Compound; Symmetry; Functional; Remark; Bulk over shear modulus; Longitudinal sound speed [km/s]; Transverse sound speed [km/s]; Mean sound speed [km/s]; Debye temperature [K]; Minimum lattice thermal conductivity [W/(m K)]
Ag6AlSb; P4/mmm; r²SCAN; metallic, and in good metals electrons carry most of the heat; 3.58; 3.79; 1.71; 1.93; 219; 0.58
hexagonal Fe₂B₃; P6₃/mmc; r²SCAN; metallic, and in good metals electrons carry most of the heat; 1.67; 9.19; 5.30; 5.88; 885; 2.8
monoclinic RbRh₅S₈; C2/m; r²SCAN; -; 2.16; 4.82; 2.57; 2.88; 322; 0.78
tetragonal Ag₄Au₄Al; I4/mmm; r²SCAN; metallic, and in good metals electrons carry most of the heat; 5.74; 3.42; 1.28; 1.46; 168; 0.50